DFT results

1. MoMn2Co3B3 (space group Pmma, no. 51), (311) surface: r2SCAN work function φ 4.8 eV
2. Hf4VC3As2 (space group P-3m1, no. 164): PBEsol ΔH_f -0.9 eV per atom
3. Cu2RhTiO6 (space group Pnnm, no. 58): r2SCAN mean atomic volume 11 Å³/atom
4. Ti2O3(SO4) (space group Ibam, no. 72): r2SCAN+rVV10 net spin moment 0.0 μB/atom
5. Fe3Co3Ga2 (space group Pmmm, no. 47): r2SCAN spin-spiral stabilization energy relative to the most stable collinear configuration 0.0 meV per magnetic atom, fraction of the spin-twist energy cost canceled by competing exchange interactions 20 %, canting angle from collinear alignment of the spin spiral's closest spins that rotate relative to each other 0.00 deg, spin-spiral rotation angle per unit length 0 ° per nm
6. MnInAsO5 (space group P4/nmm, no. 129): r2SCAN+U+rVV10 ΔH_f -1.7 eV per atom
7. BiFe2SbO8 (space group P2, no. 3): r2SCAN+U crystallographic density D_x 6.94 g/cm³
8. Cr3BeP2 (space group Pmc21, no. 26): r2SCAN crystallographic density D_x 5.23 g/cm³, energy above the lowest-energy combination of other phases 79 meV per atom, cohesive energy 3.88 eV per atom, total density of states (TDOS) at E_F 0.38 per eV per atom
9. AlNbO3 (space group P-1, no. 2): r2SCAN net spin moment 0.0 μB/atom
10. ErMnRu2B4 (space group P-6m2, no. 187): r2SCAN ΔH_f -0.3 eV per atom
11. K3Mn5Al2TiO16 (space group P1, no. 1): r2SCAN+rVV10 mean atomic volume 13 Å³/atom
12. BaCl2 (space group P42/mnm, no. 136): r2SCAN+rVV10 crystallographic density D_x 2.95 g/cm³, energy above the lowest-energy combination of other phases 157 meV per atom, cohesive energy 4.49 eV per atom [experiment: BaCl2 (Pnma): density = 3.9 g/cm³ (298 K), cohesive energy = 1282 kJ/mol (298 K, enthalpy of atomisation at 298.15 K)]
13. Ta2Zn4N (space group P3): r2SCAN ΔH_f -0.4 eV per atom
14. Sc3Rh3SiS2 (space group P-62m, no. 189): r2SCAN ΔH_f -1.3 eV per atom
15. LiGaO2 (space group I-42d): r2SCAN+rVV10 net spin moment 0.0 μB/atom
16. La2PdAs2 (space group P63/mmc), (10-13) surface: r2SCAN surface energy per unit area 1.0 J m-2